According to LAK on r2SCAN geometries, an O atom (bonded to 2 In, 1 Ga and 1 Zn; 3.64 Å from the defect) at interstitial H (charge -1; as a hydroxyl; nearest metals Zn at 2.5 Å, Zn at 2.6 Å, In at 2.6 Å, In at 2.8 Å and Ga at 2.9 Å) in glassy InGaZnO4 (remark: such values missed their lab check; a learned potential made the glass; metals trap two of the electrons, and in HSE06 such forms are almost never as stable as charge +1; includes a lasting rearrangement of the glass) has a ¹⁷O QCC (C_Q) of -2.95 MHz.